Computed values

PBE+D3(BJ) run on intermetallic Au3AgIn (P3m1), (11-20) facet, 9.2 Å thick film finished: work function = 4.61 eV
PBEsol run on Th2Ag (I4/mcm), (101) surface, 4.5 Å film finished: work function = 3.40 eV